Computed values

Task: estimate the DFT-PBEsol result for Ca4In2Ga2P3N (I4mm).
Answer: formation energy referenced to the P4mm phases of Ca2InGaN2 and Ca2InGaP2 46.23 meV per atom

Q: What does DFT-HSE06 give for Ca2InGaPN (Imm2) (remark: doubtful: it includes the strain energy of another functional's geometry)?
A: The formation energy referenced to the P4mm phases of Ca2InGaN2 and Ca2InGaP2 is 95.62 meV per atom.